First-principles data

r2SCAN+rVV10//rev-vdW-DF2 run on Al(dmap)(CH3) adsorbed on Ni(111), dmap: 1-dimethylamino-2-propoxide (remark: the same calculation in rev-vdW-DF2 missed its lab check) finished: reaction energy of formation from solid aluminum and the gases CH4, H2O, NH3 and H2 = 2.21 eV
rev-vdW-DF2 run on PF adsorbed on Ni-terminated δ-Ni2Si(100) (axes b < a < c) (remark: this method missed its lab check) finished: formation energy taking HF(g), PH3(g) and H2(g) as reference states = -1.64 eV
HSE06 hybrid DFT run on single F-for-O substitution in amorphous-phase InGaZnO4, at an O site originally bonded to Ga at 1.88 Å, Zn at 2.06 Å, Ga at 2.15 Å, In at 2.18 Å, Fermi level at the conduction band minimum, against ½F2 and ½O2 (remark: a learned potential made the glass; not checked against measurements; one site in one model; may include the glass's own relaxation) finished: charged-state formation energy (q = +1) = -1.40 eV
optB88-vdW//rev-vdW-DF2 run on cyclo-CH(Si)CHCHCHCH adsorbed on the Ni/Si-terminated NiSi(111) surface (remark: the same calculation in rev-vdW-DF2 missed its lab check) finished: formation energy taking SiH4(g), CH4(g) and H2(g) as reference states = 4.32 eV
HISS run on peroxo defect of charge +2 arising from hole self-trapping in noncrystalline Ga-Zn oxide (Ga:Zn molar ratio 1:1), in the few-Å vicinity of a VBM O atom, initially threefold coordinated (Ga 1.81 Å, Zn 1.88 Å, Zn 1.96 Å), electron chemical potential at the CBM, w.r.t. the pristine film (remark: a learned potential made the glass; not checked against measurements, and a related check on crystals missed; one site in one model; includes a lasting rearrangement of the glass) finished: charged-state formation energy (q = +2) = 5.51 eV
HISS run on F dopant at the O site of amorphous In-Zn-O with cation ratio In:Zn = 1:1, substituting for O that had Zn neighbors at 1.92, 1.96 and 2.04 Å and one In at 2.21 Å, Fermi energy at the conduction band edge, with respect to ½F2 and ½O2 (remark: a learned potential made the glass; not checked against measurements; one site in one model; includes a lasting rearrangement of the glass) finished: charged-state formation energy (q = +1) = -1.51 eV
optB88-vdW//rev-vdW-DF2 run on Al(CH3) on Al/Sc-terminated Al3Sc(111) in the presence of preadsorbed carbon (9.5 × 10¹⁴ atoms/cm²), periodic surface cell of 1.16 square nanometres (remark: the same calculation in rev-vdW-DF2 missed its lab check on clean surfaces; the surface itself rearranges; the layer rearranges into a higher form than its reference, and a lower one may exist; the layer has a lower arrangement that the search missed; may include a further rebuilding of the surface) finished: formation energy (reference species: Al(s), CH4(g), H2(g)) = -0.93 eV, change in adsorption energy relative to the clean surface (positive = weaker binding) = -0.89 eV
HSE06 hybrid DFT run on N on O's site in amorphous Ga-Zn oxide (Ga:Zn = 5:1), at an O site originally bonded to Ga at 1.84 Å, Ga at 1.86 Å, Zn at 2.03 Å, Fermi level at the conduction band minimum, against ½N2 and ½O2 (remark: a learned potential made the glass; not checked against measurements, and a related check on crystals missed; one site in one model) finished: charged-state formation energy (q = +1) = 6.36 eV, charged-state formation energy (q = -1) = 2.91 eV